Computed values

[WC] ZnS (P42/mnm): computed bandgap = 2.40 eV; vs observed: ZnS (phase not stated): band gap 3.68 eV (300 K, direct)